## β-Si3N4(0001) with 6.0 NH2 and 6.0 NH per nm², N atom (in BCl2H5HfN3; bonded to 2 H and Hf) of the adsorbed product of the step Hf-N-H* + BCl3 → Hf-N-BCl2* + HCl (earlier: HfCl4 binds at N-H and loses Cl as HCl, then NH3 replaces the grafted group's Cl with NH2, releasing HCl (three times)), coverage 0.67 per nm²
HSE06 ΔSCF on r2SCAN+rVV10 geometries results
remark: its lab check passed, but had no case like this; the product may have lower forms
core-level N 1s binding energy (from the vacuum level of the adsorbate-free surface, calibrated to one measured line): 400.83 eV
core-level N 1s binding-energy shift (relative to the substrate's own line): 0.39 eV